Calculated properties

r2SCAN+U+rVV10 run on krautite MnHAsO4·H2O finished: average volume per atom = 10.5 Å³ per atom
the study of a defect (r2SCAN, against HSE06's band edges) run on InTa7O19 (P-6c2, No. 188), nitrogen interstitial finished: energy of formation of the defect with the Fermi energy at the gap centre, in the growth limit that favours it = 2.22 eV, midgap interstitial formation energy E_form relative to the elemental phase = 1.19 eV
r2SCAN run on ilmenite-type calcium metastannate finished: position of the strongest infrared absorption line = 440 cm⁻¹, integrated molar absorption coefficient of the strongest IR line = 1092 km/mol per formula unit, total IR intensity per unit volume = 49.75 km/mol per Å³, ratio of strongest-line to total infrared intensity (I_max/I_tot) = 33 %, highest Γ-point phonon frequency without LO–TO splitting = 624 cm⁻¹
the study of adsorption in HSE06+D4 (starting from r2SCAN's structures) run on holmium orthotantalate (P2/c, No. 13), (010) surface finished: adsorption energy E_ads of OH calculated using HSE06 with the D4 dispersion correction = 2.00 eV
PBEsol run on ZrB (R-3m) finished: G-modulus = 91 GPa, elastic modulus = 230 GPa
r2SCAN run on Ti24Al8C16O (P3m1, No. 156), NM calculation finished: average volume per atom = 12.6 Å³ per atom
HSE06 run on Ba2O(SO4) (C2/m, No. 12) finished: calculated direct gap Eg^dir = 4.98 eV
r2SCAN run on Ba3Al2O6 (I4/mmm, No. 139) finished: bulk modulus B0 = 112 GPa
r2SCAN+rVV10 run on YNiGa3Ge (I4mm, No. 107) finished: net spin moment = 0.00 Bohr magnetons per atom
DD-r2SCANH with spin-orbit coupling run on barium pentatitanate (P2_1/c, No. 14) finished: offset of the lowest direct gap above the band gap computed with DD-r²SCANH = 0.00 eV
r2SCAN+rVV10 run on LaSc2Te4 (Cmcm, No. 63) finished: average volume per atom = 29.9 Å³ per atom
r2SCAN run on ScFeCo2 (Fm-3m) finished: net spin moment = 1.26 Bohr magnetons per atom
r2SCAN run on potassium plumbite (P-1, No. 2) finished: net spin moment = 0.00 Bohr magnetons per atom
r2SCAN run on ScGe (Pnma) finished: net spin moment = 0.00 Bohr magnetons per atom
G₀W₀@r2SCAN (with r2SCAN's spin-orbit coupling added) run on barium squarate (I4/mcm, No. 140) finished: calculated smallest direct gap from G0W0 with spin-orbit coupling = 5.66 eV, calculated difference between the direct and fundamental band gaps (G0W0+SOC) = 0.10 eV
RPBE run on Ni3RhSi4 (P2_1/m, No. 11), (110) surface, NM calculation finished: surface formation energy = 1.54 J m⁻²